DFT results

At the r²SCAN-D4//ωB97X-D3(BJ) level, the NbF$_4$ + CH$_3$F abstraction channel of the gas-phase NbF$_5$ + CH$_3$ reaction (remark: the same calculation in ωB97M-V missed its lab check on transition metals' reaction enthalpies) shows a reaction enthalpy at 298 K of 95.2 kJ/mol. At the ωB97M-V//ωB97X-D3(BJ) level, the gas-phase silylation Ru(acac)2(CO)2 + SiH4 → Ru(SiH3)(acac)(CO)2 + Hacac (Hacac: acetylacetone (enol), acac: acetylacetonate) (remark: not checked against measurements) shows a reaction enthalpy at 298 K of 20.3 kJ/mol, a Gibbs energy of reaction at 100 °C and 1 bar of -2.1 kJ/mol, a Gibbs energy of reaction at 200 °C and 1 bar of -8.6 kJ/mol, a Gibbs energy of reaction at 300 °C and 1 bar of -15.1 kJ/mol and a Gibbs energy of reaction at 400 °C and 1 bar of -21.7 kJ/mol. At the PW6B95-D3(BJ)//ωB97X-D3(BJ) level, the gas-phase ligand exchange InCl3 + AlH(CH3)2 → InHCl2 + Al(CH3)2Cl (remark: not checked against measurements) shows a reaction enthalpy at 298 K of -83.6 kJ/mol. According to ωB97M-V//ωB97X-D3(BJ), the gas-phase oxygen transfer Ir(EtCp) + N2O → IrO(EtCp) + N2 (remark: this method missed its lab check on transition metals' reaction enthalpies; strong spin-orbit coupling is left out) has a reaction enthalpy at 298 K of -480.2 kJ/mol, a Gibbs energy of reaction at 100 °C and 1 bar of -471.1 kJ/mol, a Gibbs energy of reaction at 200 °C and 1 bar of -468.6 kJ/mol, a Gibbs energy of reaction at 300 °C and 1 bar of -466.0 kJ/mol and a Gibbs energy of reaction at 400 °C and 1 bar of -463.4 kJ/mol. At the optB88-vdW//PBE0-D3(BJ) level, the gas-phase reaction CH3C(CH2)NC(CH3)NC(CH3)CH3 → CH3C(CH3)NC(CH3)NH + CH2CCH2 (remark: not checked against measurements) shows a reaction enthalpy at 298 K of 136.1 kJ/mol. At the ωB97M-V//PBE0-D3(BJ) level, the gas-phase reaction SiH2(NEt2)2 + H2O → SiH(NEt2)2(OH) + H2 shows a reaction enthalpy at 298 K of -102.9 kJ/mol, a Gibbs energy of reaction at 298 K and 1 bar of -93 kJ/mol, a Gibbs energy of reaction at 500 K and 1 bar of -87 kJ/mol and a Gibbs energy of reaction at 700 K and 1 bar of -82 kJ/mol. At the PW6B95-D3(BJ)//ωB97X-D3(BJ) level, the gas-phase silylation Ru(CH3)Cp(CO)2 + Si2H6 → Ru(SiH3)Cp(CO)2 + SiH3CH3 (remark: not checked against measurements) shows a reaction enthalpy at 298 K of -124.6 kJ/mol. According to r²SCAN-D4//ωB97X-D3(BJ), the homogeneous gas reaction in which RhCl(CO)$_2$ and Zn(C$_2$H$_5$)$_2$ swap ligands to yield Rh(C$_2$H$_5$)(CO)$_2$ and Zn(C$_2$H$_5$)Cl (remark: not checked against measurements) has a reaction enthalpy at 298 K of -91.4 kJ/mol. According to rev-vdW-DF2//PBE0-D3(BJ), the gas-phase reaction Al(N(CH3)2)Br2 → Al(CH3NCH2)Br2 + H (remark: not checked against measurements) has a reaction enthalpy at 298 K of 374.2 kJ/mol. At the PBE0-D3(BJ) level, the gas-phase reaction AlH2(CH2CHCH2) → AlH2 + CH2CHCH2 (remark: not checked against measurements) shows a reaction enthalpy at 298 K of 283.3 kJ/mol and a reaction entropy at 298 K and 1 bar of 166 J/(mol K). At the PBE0-D3(BJ) level, the gas-phase reaction Rh(hfac)(CO)2 → Rh(CO)2 + hfac (hfac: hexafluoroacetylacetonate) (remark: not checked against measurements) shows a reaction enthalpy at 298 K of 422.3 kJ/mol and a reaction entropy at 298 K and 1 bar of 232 J/(mol K). At the ωB97M(2)//PBE0-D3(BJ) level, the gas-phase reaction MoOF → MoO + F shows a reaction enthalpy at 298 K of 591.9 kJ/mol. According to ωB97M-V//ωB97X-D3(BJ), the homogeneous gas reaction in which NbBr$_5$ and Al(CH$_3$)$_3$ swap ligands to yield Nb(CH$_3$)Br$_4$ and Al(CH$_3$)$_2$Br (remark: not checked against measurements) has a reaction enthalpy at 298 K of -56.2 kJ/mol, a Gibbs energy of reaction at 100 °C and 1 bar of -62.3 kJ/mol, a Gibbs energy of reaction at 200 °C and 1 bar of -64.1 kJ/mol, a Gibbs energy of reaction at 300 °C and 1 bar of -66.0 kJ/mol and a Gibbs energy of reaction at 400 °C and 1 bar of -67.9 kJ/mol. According to PBE0-D3(BJ), the gas-phase reaction SnMe(NMe2)3 + NH3 → SnMe(NH2)(NMe2)2 + HNMe2 (remark: not checked against measurements) has a reaction enthalpy at 298 K of 1.3 kJ/mol and a reaction entropy at 298 K and 1 bar of 33 J/(mol K). At the rev-vdW-DF2//PBE0-D3(BJ) level, the gas-phase reaction TaH3Cp2 → TaH3Cp + Cp (remark: not checked against measurements) shows a reaction enthalpy at 298 K of 455.5 kJ/mol. According to optB88-vdW//PBE0-D3(BJ), the gas-phase reaction Al(C2H5)2(CH3) → Al(C2H5)(CH3) + C2H5 (remark: not checked against measurements) has a reaction enthalpy at 298 K of 298.6 kJ/mol. According to r²SCAN+rVV10//PBE0-D3(BJ), the gas-phase reaction SiCl3OCH(CH3)2 → SiCl3OC(CH3)2 + H (remark: not checked against measurements) has a reaction enthalpy at 298 K of 375.5 kJ/mol. At the ωB97M(2)//PBE0-D3(BJ) level, the gas-phase reaction Ge(NiPr2)4 → Ge(NHiPr)(NiPr2)3 + propene (remark: not checked against measurements) shows a reaction enthalpy at 298 K of 17.4 kJ/mol. At the ωB97M(2)//PBE0-D3(BJ) level, the gas-phase reaction TeBr2 + NH3 → TeBr(NH2) + HBr (remark: not checked against measurements) shows a reaction enthalpy at 298 K of 54.3 kJ/mol. At the PBE0-D3(BJ) level, the gas-phase reaction Al(CH3CH(CH2)CH3)Cl2 → Al(CH3CHCH2)Cl2 + CH3 (remark: not checked against measurements) shows a reaction enthalpy at 298 K of 316.2 kJ/mol and a reaction entropy at 298 K and 1 bar of 167 J/(mol K). According to ωB97M-V//ωB97X-D3(BJ), the homogeneous gas reaction in which Zn(CH$_3$)$_2$ and BH$_3$ swap ligands to yield ZnH(CH$_3$) and BH$_2$CH$_3$ (remark: not checked against measurements) has a reaction enthalpy at 298 K of -30.1 kJ/mol, a Gibbs energy of reaction at 100 °C and 1 bar of -34.1 kJ/mol, a Gibbs energy of reaction at 200 °C and 1 bar of -35.6 kJ/mol, a Gibbs energy of reaction at 300 °C and 1 bar of -37.2 kJ/mol and a Gibbs energy of reaction at 400 °C and 1 bar of -38.8 kJ/mol. At the PBE0-D3(BJ)//ωB97X-D3(BJ) level, the gas-phase protolysis RuCp2 + HCl → RuCpCl + CpH (remark: the same calculation in ωB97M-V missed its lab check on transition metals' reaction enthalpies) shows a reaction enthalpy at 298 K of 194.3 kJ/mol. According to PBE0-D3(BJ), the gas-phase reaction Mo(NEt2)4 → Mo(NHEt)(NEt2)3 + C2H4 (remark: not checked against measurements) has a reaction enthalpy at 298 K of 94.0 kJ/mol and a reaction entropy at 298 K and 1 bar of 182 J/(mol K). At the PBE0-D3(BJ)//ωB97X-D3(BJ) level, the gas-phase oxidative addition CuCp + Si2H6 → Cu(SiH3)2Cp (remark: the same calculation in ωB97M-V missed its lab check on transition metals' reaction enthalpies; the bond is only partly broken in the product) shows a reaction enthalpy at 298 K of -122.7 kJ/mol. At the r²SCAN-D4//ωB97X-D3(BJ) level, the gas-phase addition MoO2(acac)2 + H2 → MoH(O)(acac)2(OH) (acac: acetylacetonate) (remark: not checked against measurements) shows a reaction enthalpy at 298 K of 87.2 kJ/mol. According to ωB97M-V//PBE0-D3(BJ), the gas-phase reaction WO2Et2 → WO2HEt + C2H4 (remark: not checked against measurements) has a reaction enthalpy at 298 K of 128.2 kJ/mol, a Gibbs energy of reaction at 298 K and 1 bar of 86 kJ/mol, a Gibbs energy of reaction at 500 K and 1 bar of 56 kJ/mol and a Gibbs energy of reaction at 700 K and 1 bar of 27 kJ/mol. At the PBE0-D3(BJ) level, the gas-phase reaction CH3CCH → CH2CCH + H shows a reaction enthalpy at 298 K of 362.0 kJ/mol and a reaction entropy at 298 K and 1 bar of 122 J/(mol K). According to ωB97M(2)//PBE0-D3(BJ), the gas-phase reaction Ti(NEt2)4 + H2O → Ti(NEt2)3(OH) + HNEt2 (remark: not checked against measurements) has a reaction enthalpy at 298 K of -62.4 kJ/mol. At the optB88-vdW//PBE0-D3(BJ) level, the gas-phase reaction RuF3 → RuF2 + F (remark: not checked against measurements; spin-orbit coupling is treated only roughly) shows a reaction enthalpy at 298 K of 372.9 kJ/mol. At the r²SCAN-D4//PBE0-D3(BJ) level, the gas-phase reaction Al(dmap)I2 → Al(CH3NCH2CH(CH3)O)I2 + CH3 (dmap: 1-dimethylamino-2-propoxide) (remark: not checked against measurements) shows a reaction enthalpy at 298 K of 277.5 kJ/mol. At the optB88-vdW//PBE0-D3(BJ) level, the gas-phase reaction RhH(PF3)4 → Rh(PF3)4 + H (remark: not checked against measurements) shows a reaction enthalpy at 298 K of 305.0 kJ/mol. At the ωB97M(2)//PBE0-D3(BJ) level, the gas-phase reaction SiFI3 → SiFI + I2 (remark: not checked against measurements) shows a reaction enthalpy at 298 K of 282.2 kJ/mol.